Simulation summary

Calculations on Co(cyclo[CCHCHCHCH])(CO)2 adsorbed on Si-terminated CoSi2(111) with RPBE//rev-vdW-DF2 (remark: the same calculation in rev-vdW-DF2 missed its lab check; some starts fell apart, so it may be short-lived) yield an energy of formation from Co(s), CH4(g), H2O(g) and H2(g) of 10.88 eV.
With r²SCAN on r²SCAN+rVV10 geometries, we obtain for a surface O atom (bonded to H and In, and to Mg of the adsorbate; 0.1 Å above the adsorbate-free surface's top heavy atom) beside the adsorbed product of the step O-Mg(C5H5)* + H2O → O-Mg(OH)* + CpH (earlier: MgCp2 binds at O-H and loses Cp as CpH) on amorphous InGaZnO4 surface at a coverage of 6.9 OH per nm² (coverage 0.86 per nm²) (remark: one small patch, and a learned potential made the glass; the surface is metastable, as it has a lower form; the product may have lower forms) a ground-state QTAIM charge of O of -1.44 e and an O Bader charge (core-hole state, incl. hole charge) of -0.85 e.
Calculations on an H atom (of a hydroxyl; nearest O at 0.971 and 2.05 Å; its O has Ga at 1.91 Å (which has 5 O), Zn at 2.08 Å (5 O)) at interstitial H (charge +1; as a hydroxyl; nearest metals Ga at 2.4 Å, Zn at 2.5 Å, Ga at 2.5 Å, Ga at 2.8 Å and In at 2.9 Å) in amorphous In-Ga-Zn-O (In:Ga:Zn = 2:2:1) with LAK on r²SCAN geometries (remark: such values missed their lab check, which had only other elements; a learned potential made the glass; includes a lasting rearrangement of the glass) yield a C_Q(²H) of 0.268 MHz and an EFG asymmetry parameter η of 0.03.
Calculations on the reaction O-H* + Ru(tmm)(CO)3 → O-Ru(CO)3(tmm·H)* (Ru(tmm)(CO)3 = tricarbonyl(trimethylenemethane)ruthenium) on SiOCH model surface of methylated a-SiO2 (2.8 Si-CH3/nm², 1.4 OH/nm²) (1.45 nm² cell) with HSE06-D3(BJ)//r²SCAN+rVV10 (remark: r2SCAN+rVV10 missed its lab check on barriers; one patch of a glass that a learned potential made; the saddle may be that of another motion; the slab may have a lower form) yield an activation energy E_a referenced to the adsorbed state of 1.14 eV and an E_TS relative to the separated reactants of 0.44 eV.
With ωB97X-D3(BJ), we obtain for the product adduct in the gas-phase ligand-exchange reaction of WF6 with Al(C2H5)3 to give W(C2H5)F5 and Al(C2H5)2F (singlet) a r_W–F (bond cleaved in the reaction) of 2.13 Å, a tungsten-fluorine bond order from Mayer analysis for the bond that the reaction breaks of 0.45, a r_Al–C (bond cleaved in the reaction) of 3.53 Å, an aluminum-carbon bond order from Mayer analysis for the bond that the reaction breaks of 0.00, a r(W–C) for the bond made in the reaction of 2.12 Å and a Mayer bond order of the W–C bond formed in the reaction of 1.12.
With harmonic transition-state theory on r²SCAN+rVV10//rev-vdW-DF2, we obtain for the reaction Rh(CH3C(O)CHC(CH2)O)(acac)2* → Rh(acac)2* + CH3C(O)CHC(CH2)O* on Si-terminated MnP-type RhSi(011) (axes b < a < c) (acac: acetylacetonate) (remark: the same calculation in rev-vdW-DF2 missed its lab check on barriers; the barrier may be too low, as DFT didn't follow the whole path; the saddle is mainly another motion than the bond's breaking) a base-10 logarithm of the forward reaction rate constant in s⁻¹ at 200 °C of -0.7, a base-10 logarithm of the forward reaction rate constant in s⁻¹ at 300 °C of 1.7, a base-10 logarithm of the forward reaction rate constant in s⁻¹ at 400 °C of 3.4 and a log10 of the site-normalized backward rate constant in s⁻¹ at unit coverages, 300 °C of -13.2.
Calculations on the model's 65 O atoms bonded to three Al in the amorphous Al2O3 in a stack of Al2O3/In-terminated InP(001) with PBEsol on HSE06 geometries (remark: atoms' shifts narrowly missed their lab check; one small model of the interface) yield an average O 1s binding-energy shift in the initial-state approximation, referenced to the mean of the oxygen atoms inside the amorphous Al2O3 of -0.02 eV, a minimum O 1s binding-energy shift in the initial-state approximation, referenced to the mean line inside the amorphous Al2O3 layer of -0.75 eV and a maximum initial-state O 1s binding energy minus the corresponding average inside the amorphous Al2O3 of 0.87 eV.
With r²SCAN+rVV10, we obtain for one Ne atom in amorphous Si2N2O (at one cell's lowest site, centred 2.74 Å from the nearest atom of the undisturbed glass, closest contact Ne to O 2.76 Å) (remark: not checked against measurements; a learned potential made the glass) a ΔE_sol (free gas → dissolved state, negative if exothermic) of -0.15 eV and a zero-point correction to the dissolution energy of 0.02 eV.
Calculations on the reaction CH3CH2CH3* → CH3CH2CH2* + H* on Hf/N-terminated HfN(100) with rev-vdW-DF2 (remark: the program warned about an electronic state) yield a stretched C-H bond length in the TS geometry (bond breaking) of 1.60 Å, a magnitude of the imaginary vibrational wavenumber at the saddle point, slab kept rigid of 1104 cm^-1, a net Bader charge of the adsorbate at the transition state of -0.61 e and a change in forward activation energy on including zero-point energy of -0.18 eV.
Calculations on the aqueous oxidation of the Ge-H bond of GeH(GeH3)2-H (a cluster model of germanium) by ClO⁻ (3 further explicit waters, etchant at 1 mol/L, one-step oxidation) with B3LYP-D4/C-PCM (remark: this method missed its lab check; B3LYP-D4 and ωB97M-V disagree, so the saddle may be misplaced; ωB97M-V's barriers for Ge and SiGe are far above those from measured etch rates) yield a free-energy increase ΔG at 25 °C between the two states identified by ωB97M-V as setting the barrier of 92.0 kJ/mol.
Calculations on the gas-phase reaction Si(CH3)3(OCH3) + Si(O)(OSiH3)3 → Si(CH2)(CH3)2(OCH3) + Si(OH)(OSiH3)3 (second reactant: a molecular model of a non-bridging oxygen, which is an Si-O radical; surface modeled: silica) with ωB97M-V//ωB97X-D3(BJ) (remark: not checked against measurements) yield a ΔH_rxn at 298 K of -83.5 kJ/mol, a ΔG_r at 1 bar and 100 °C of -85.2 kJ/mol, a ΔG_r at 1 bar and 200 °C of -86.1 kJ/mol, a ΔG_r at 1 bar and 300 °C of -87.3 kJ/mol and a ΔG_r at 1 bar and 400 °C of -88.5 kJ/mol.
Calculations on an O atom (bonded to 2 In and 2 Zn at 1.95 to 2.15 Å) in amorphous InZnO_x (In/Zn = 1/3) (defect-free, quenched sample 3) with r²SCAN (remark: such values missed their lab check; a learned potential made the glass; the sign means little, as η is near 1) yield a C_Q(¹⁷O) of 2.72 MHz and an EFG asymmetry parameter η of 0.95.